DFT results

F6 Mg1 Zn2 (space group P42/mnm, tetragonal) by DFT-r2SCAN → F_vib(50 K) 52 meV per atom, F_vib(100 K) 50 meV per atom, F_vib(200 K) 39 meV per atom, F_vib(298 K) 20 meV per atom, F_vib(600 K) -78 meV per atom, F_vib(1000 K) -266 meV per atom
arsenopyrite-type RuSbS, p-type conduction by r2SCAN with spin–orbit coupling (remark: The undoped crystal's own electrons and holes change the coefficient by 10 μV/K or more up to 10¹⁹ per cm³ at 900 K, and the second set's often at heavier doping and lower temperature too. Those values hang on the gap, and on giving electrons and holes the same relaxation time. r2SCAN usually makes a gap too narrow. HSE06 gives these bands a gap of 1.49 eV) → maximum power factor divided by relaxation time at 300 K 29 ×10¹⁰ W/(m K² s), maximum power factor divided by relaxation time at 600 K 49 ×10¹⁰ W/(m K² s), maximum power factor divided by relaxation time at 900 K 55 ×10¹⁰ W/(m K² s)
BaPtV2O8 (space group P-3) by DFT-r2SCAN → 298 K rms displacement ⟨u_c²⟩^(1/2) of oxygen atoms 0.112 angstrom, rms vibrational amplitude of oxygen in a direction perpendicular to c at 298 K 0.104 angstrom
BeGeN2 (space group Pna21), electrons by HSE06 with spin–orbit coupling → thermoelectric power at 900 K and a carrier density of 1e+18 cm⁻³ -512 μV/K, thermoelectric power at 900 K and a carrier density of 1e+19 cm⁻³ -316 μV/K, thermoelectric power at 900 K and a carrier density of 1e+20 cm⁻³ -142 μV/K